DFT results

cubic rhodium [Fm3̄m], freestanding 1.33-nm-thick (100)-oriented thin film, 7 monolayers, 300 K, transport along [001] | DFT-r2SCAN (remark: not checked against measurements) | conductance per unit width in the ballistic limit (Fermi energy shifted by -0.2 eV) 33.4 G₀/nm | conductance per unit width in the ballistic limit (Fermi energy shifted by -0.1 eV) 33.1 G₀/nm | conductance per unit width in the ballistic limit (Fermi energy shifted by +0.1 eV) 32.2 G₀/nm | conductance per unit width in the ballistic limit (Fermi energy shifted by +0.2 eV) 32.9 G₀/nm
SiH₃OC(CH₃)(CHC(CH₃)(O))* → SiH₃* + acac* on Mo(321), acac: acetylacetonate | RPBE//rev-vdW-DF2 (remark: it probably has a faster way to split) | transition-state energy relative to the gas-phase reactant -2.08 eV
gaseous WCl⁺, quintet, cation of: tungsten monochloride | ωB97X-D3(BJ) | zero-point energy 0.030 eV | ω_harm 483 cm-1
step in which adsorbed CHCHCHCHCHO and adsorbed O react to give adsorbed CCHCHCHCHO and adsorbed OH on Ni(111) | RPBE//rev-vdW-DF2 | activation barrier with respect to the separately adsorbed reactants 1.36 eV
reaction cyclo[C(CH3)CH2CH2CHCH]* → MeCpH* + H* on Ru(0001), MeCpH: 1-methylcyclopentadiene | harmonic transition-state theory on RPBE//rev-vdW-DF2 | 200 °C forward rate constant, log10(k/s⁻¹) 10.1 | 300 °C forward rate constant, log10(k/s⁻¹) 10.7 | 400 °C forward rate constant, log10(k/s⁻¹) 11.1 | base-10 logarithm of the per-site reverse rate constant in s⁻¹ at 300 °C and unit coverages 6.3
MoF₆-adsorbed hydroxylated α-Al₂O₃ (0001) surface, 15.3 bridging OH groups/nm², molecular adsorption, coverage 0.73 nm⁻² | HSE06-D3//r²SCAN+rVV10 (remark: not checked against measurements; a bond of the surface opens) | ΔE_ads (negative means binding) -0.72 eV
amorphous multicomponent oxide with In, Ga and Zn cations in a mole ratio of 3:1:2, O atom (bonded to 1 In and 3 Zn; 2.92 Å from the defect) at interstitial H (charge +1; as a hydroxyl; nearest metals Zn at 2.3 Å, Zn at 2.5 Å, Zn at 2.5 Å, In at 2.6 Å and In at 2.7 Å) | DFT-r2SCAN (remark: such values missed their lab check; a learned potential made the glass) | nuclear quadrupole coupling constant C_Q of ¹⁷O 2.22 MHz | quadrupolar asymmetry 0.11
adlayer of Me-amd on Al-terminated RuAl(100), 1.61 nm² cell, Me-amd: N,N'-dimethylacetamidinate | optB88-vdW//rev-vdW-DF2 (remark: not checked against measurements; a forced packing, past saturation) | average formation energy ΔE_form per adsorbed species at 4.3 adsorbates/nm², with gaseous CH₄, NH₃ and H₂ as references 2.89 eV
amorphous InGaZnO₄ surface bearing 6.9 OH groups per nm², reaction HfCl4 → HfCl3* + Cl*, in-plane cell area 1.16 nm², pressure of the gas 10 Pa | transition-state theory on ωB97M-V//r²SCAN+rVV10 (remark: r2SCAN+rVV10 missed its lab check on sticking probabilities; a lower path may exist; an unconfirmed saddle; one patch of a glass that a learned potential made; other bonds change too; the slab has a lower form; with estimated vibrations) | log10(k_rev/s⁻¹) at 250 °C -1.6
amorphous multicomponent oxide with In, Ga and Zn cations in a mole ratio of 5:1:6, O atom (bonded to 2 In and 1 Ga; 2.90 Å from the defect) at interstitial H (charge +1; as a hydroxyl; nearest metals In at 2.6 Å, In at 2.6 Å, In at 2.7 Å, In at 2.8 Å and Zn at 3.5 Å) | LAK on r²SCAN geometries (remark: such values missed their lab check; a learned potential made the glass; includes a lasting rearrangement of the glass) | nuclear quadrupole coupling constant C_Q of ¹⁷O 5.27 MHz
zinc-blende GeSi [F-43m], Al on Ge's site, with the pure elements as reservoirs | DFT-HSE06 (remark: not checked against measurements) | defect formation energy at mid-gap 0.49 eV | equilibrium charge state for a mid-gap Fermi level -1 e | formation energy at the VBM for charge state 0 0.92 eV | formation energy at the VBM for charge state -1 1.04 eV
rock-salt MgO, (111) film clamped to the lattice of NbN, space group R-3m, pseudocubic axes a ≤ b ≤ c | DFT-PBEsol (remark: the same calculation in r2SCAN+rVV10 missed its lab check; r2SCAN+rVV10 missed a lab check of how strain shifts anatase's soft mode) | frequency of the soft mode polarized along a 327 cm-1 | soft TO mode frequency for E ∥ b 327 cm-1 | soft TO mode frequency for E ∥ c 327 cm-1 | proportion of the ionic dielectric response along a arising from the soft phonon 0.32 | soft-mode fraction of the ionic dielectric constant along b 0.32 | relative contribution of the soft mode to the lattice dielectric constant along c 0.32